DFT results

[DFT-r2SCAN] Co-Ni-Pt compound Co2NiPt (P4_2/mmc, tetragonal), (110) surface: work function = 4.56 eV
[DFT-r2SCAN] scandium zirconium nitride Sc3Zr2N4 (R-3m, rhombohedral), (0001) surface: work function = 4.44 eV
[DFT-PBEsol] hafnium aluminum arsenide HfAlAs (P4/nmm, tetragonal), (001) surface: work function = 4.32 eV
[DFT-r2SCAN] Sc4Sb3Se (Cmmm, orthorhombic), (201) surface: work function = 3.83 eV